Calculated properties

RPBE on rescaled r2SCAN geometries gives decohesion at a (100) layer of aluminum atoms substituting for molybdenum in molybdenum (Mo) (space group No. 229) (2.52 Al per nm² or 1 per 4 primitive cells of the plane, neutral cell, cut between atomic planes 1.58 Å apart) (remark: not checked against measurements; may be of another magnetic state) a relaxed W_sep (total for the two surfaces) of 5.49 J/m². PBEsol on rescaled r2SCAN geometries gives cleavage along the (11-22) plane of aluminium nitride (AlN) (space group No. 186) (wurtzite structure, a corrugated cut whose sides interlock by 0.31 Å, with Al outermost on one side and N on the other) (remark: not checked against measurements; may depend on the slab's thickness) a relaxed work of separation W_sep in the 1×1 surface cell (both surfaces combined) of 7.27 J/m². RPBE on rescaled r2SCAN geometries gives decohesion at a (100) layer of yttrium atoms substituting for copper in copper (Cu) (space group No. 225) (3.92 Y per nm² or 1 per 4 primitive cells of the plane, neutral cell, cut between atomic planes 1.79 Å apart) (remark: not checked against measurements) a relaxed W_sep (total for the two surfaces) of 1.676 J/m². r2SCAN+rVV10 on r2SCAN geometries predicts that cleavage along the (100) plane of strontia (SrO) (space group No. 225) (cut between atomic planes 2.58 Å apart, with Sr and O outermost on both sides) (remark: not checked against measurements) has a relaxed work of separation W_sep in the 1×1 surface cell (both surfaces combined) of 1.501 J/m², a sum of the unrelaxed surface energies of the two cleavage faces (γ_1 + γ_2) of 1.558 J/m² and a maximum traction under rigid separation (estimated at the r2SCAN peak-traction opening) of 10.4 GPa. HSE06 on r2SCAN geometries predicts that cleavage along the (111) plane of lead(II) telluride (PbTe) (space group No. 225) (cut between atomic planes 1.89 Å apart, with Te outermost on one side and Pb on the other) (remark: not checked against measurements; may depend on the slab's thickness) has a relaxed work of separation W_sep in the 1×1 surface cell (both surfaces combined) of 1.455 J/m². PBEsol on rescaled r2SCAN geometries gives cleavage on the (111) plane of BN (space group F-43m) (with a stepped cut in a cell of 5.11 × 5.11 Å at 60°) (remark: not checked against measurements; may depend on the slab's thickness; the slab has begun to turn into another phase) a Griffith work of fracture after relaxation (both fracture surfaces together, lowest-energy structure identified by r2SCAN) of 8.98 J/m². r2SCAN+rVV10 on r2SCAN geometries gives cleavage along the (001) plane of tantalum monophosphide (TaP) (space group No. 109) (NbAs-type structure, cut between atomic planes 1.90 Å apart, with Ta outermost on one side and P on the other) (remark: not checked against measurements; r2SCAN probably overstates the clean faces' magnetism; the clean faces are a reconstruction, which may need heat to form) a relaxed work of separation W_sep in the 1×1 surface cell (both surfaces combined) of 4.10 J/m². r2SCAN+rVV10 on r2SCAN geometries gives cleavage on the (001) plane of TiGe2 (space group Fddd) (C54 structure, axes b < a < c, cut between atomic planes 2.19 Å apart, with Ti and Ge outermost on both sides) (remark: not checked against measurements; the slab may have begun to change phase, so it may depend on the thickness) a relaxed work of separation W_sep in the 1×1 surface cell (both surfaces combined) of 3.81 J/m². RPBE on rescaled r2SCAN geometries predicts that cleavage on the (100) plane of Pb (space group Fm-3m) (cut between atomic planes 2.50 Å apart) (remark: not checked against measurements) has a relaxed work of separation W_sep in the 1×1 surface cell (both surfaces combined) of 0.486 J/m², a sum of the unrelaxed surface energies of the two cleavage faces (γ_1 + γ_2) of 0.560 J/m² and a maximum traction under rigid separation (estimated at the r2SCAN peak-traction opening) of 3.68 GPa. r2SCAN+rVV10 on r2SCAN geometries predicts that decohesion at a (111) layer of selenium atoms substituting for rhodium in metallic rhodium (Rh) (space group No. 225) (4.0 Se per nm² or 1 per 4 primitive cells of the plane, neutral cell, cut between atomic planes 2.19 Å apart) (remark: not checked against measurements; r2SCAN probably overstates the clean faces' magnetism) has a relaxed W_sep (total for the two surfaces) of 3.94 J/m². PBEsol on rescaled r2SCAN geometries gives cleavage along the (11-20) plane of zinc metal (Zn) (space group No. 194) (cut between atomic planes 1.30 Å apart) (remark: not checked against measurements; may depend on the slab's thickness) a relaxed work of separation W_sep in the 1×1 surface cell (both surfaces combined) of 2.23 J/m². r2SCAN+rVV10 on r2SCAN geometries predicts that cleavage along the (111) plane of hafnium mononitride (HfN) (space group No. 225) (cut between atomic planes 1.31 Å apart, with N outermost on one side and Hf on the other) (remark: not checked against measurements; r2SCAN probably overstates the clean faces' magnetism) has a relaxed work of separation W_sep in the 1×1 surface cell (both surfaces combined) of 6.05 J/m², a sum of the unrelaxed surface energies of the two cleavage faces (γ_1 + γ_2) of 9.99 J/m² and a maximum traction under rigid separation (estimated at the r2SCAN peak-traction opening) of 58.3 GPa. RPBE on rescaled r2SCAN geometries predicts that cleavage through a sheet of interstitial H in the (111) plane of Ir (space group Fm-3m) (7.82 H per nm² or 1 per 2 primitive cells of the plane, neutral cell, cut between atomic planes 2.22 Å apart) (remark: not checked against measurements) has a relaxed W_sep (total for the two surfaces) of 2.36 J/m². HSE06 on r2SCAN geometries predicts that cleavage on the (100) plane of CaF2 (space group Fm-3m) (fluorite-type structure, a cut that shares one atomic plane's atoms between the two sides, with F outermost on both sides) (remark: not checked against measurements; may depend on the slab's thickness) has a relaxed work of separation W_sep in the 1×1 surface cell (both surfaces combined) of 1.768 J/m². r²SCAN gives cleavage along the (101) plane of iridium dioxide (IrO2) (space group No. 136) (rutile-type structure, cut between atomic planes 0.99 Å apart, with O outermost on both sides) (remark: not checked against measurements) a relaxed work of separation W_sep in the 1×1 surface cell (both surfaces combined) of 4.00 J/m², a sum of the unrelaxed surface energies of the two cleavage faces (γ_1 + γ_2) of 4.65 J/m², a maximum traction under rigid separation of 46.8 GPa, a critical opening δ_c at peak cohesive stress of 0.38 Å and an ideal work of separation per severed bond (no relaxation) of 1.79 eV. r²SCAN gives cleavage on the (0001) plane of Ti2AlN (space group P63/mmc) (MAX-phase structure, cut between atomic planes 2.24 Å apart, with Ti outermost on one side and Al on the other) (remark: not checked against measurements; r2SCAN probably overstates the clean faces' magnetism) a relaxed work of separation W_sep in the 1×1 surface cell (both surfaces combined) of 4.69 J/m², a sum of the unrelaxed surface energies of the two cleavage faces (γ_1 + γ_2) of 4.70 J/m², a maximum traction under rigid separation of 29.0 GPa, a critical opening δ_c at peak cohesive stress of 0.7 Å and an ideal work of separation per severed bond (no relaxation) of 0.75 eV. RPBE on rescaled r2SCAN geometries gives cleavage on the (11-20) plane of MoC (space group P-6m2) (WC-type structure, cut between atomic planes 1.46 Å apart, with Mo and C outermost on both sides) (remark: not checked against measurements) a relaxed work of separation W_sep in the 1×1 surface cell (both surfaces combined) of 6.14 J/m², a sum of the unrelaxed surface energies of the two cleavage faces (γ_1 + γ_2) of 7.08 J/m² and a maximum traction under rigid separation (estimated at the r2SCAN peak-traction opening) of 55.5 GPa. r²SCAN gives cleavage along the (311) plane of ruthenium metal (Ru) (space group No. 225) (cut between atomic planes 1.14 Å apart) (remark: not checked against measurements; r2SCAN probably overstates the clean faces' magnetism) a relaxed work of separation W_sep in the 1×1 surface cell (both surfaces combined) of 6.39 J/m², a sum of the unrelaxed surface energies of the two cleavage faces (γ_1 + γ_2) of 6.73 J/m², a maximum traction under rigid separation of 39.8 GPa, a critical opening δ_c at peak cohesive stress of 0.6 Å and an ideal work of separation per severed bond (no relaxation) of 0.71 eV. RPBE on rescaled r2SCAN geometries predicts that cleavage along the (10-10) plane of AuSn (space group No. 194) (NiAs-type structure, cut between atomic planes 1.26 Å apart, with Sn outermost on both sides) (remark: not checked against measurements) has a relaxed work of separation W_sep in the 1×1 surface cell (both surfaces combined) of 0.772 J/m², a sum of the unrelaxed surface energies of the two cleavage faces (γ_1 + γ_2) of 0.855 J/m² and a maximum traction under rigid separation (estimated at the r2SCAN peak-traction opening) of 6.41 GPa. PBEsol on rescaled r2SCAN geometries gives cleavage on the (001) plane of TiSi2 (space group Cmcm) (C49 structure, axes a < c < b, cut between atomic planes 1.78 Å apart, with Ti and Si outermost on both sides) (remark: not checked against measurements) a relaxed work of separation W_sep in the 1×1 surface cell (both surfaces combined) of 3.61 J/m², a sum of the unrelaxed surface energies of the two cleavage faces (γ_1 + γ_2) of 3.82 J/m² and a maximum traction under rigid separation (estimated at the r2SCAN peak-traction opening) of 35.6 GPa. RPBE on rescaled r2SCAN geometries predicts that cleavage along the (111) plane of CuAu (space group No. 123) (L10 structure, cut between atomic planes 2.23 Å apart, with Cu and Au outermost on both sides) (remark: not checked against measurements) has a relaxed work of separation W_sep in the 1×1 surface cell (both surfaces combined) of 1.493 J/m², a sum of the unrelaxed surface energies of the two cleavage faces (γ_1 + γ_2) of 1.531 J/m² and a maximum traction under rigid separation (estimated at the r2SCAN peak-traction opening) of 13.0 GPa.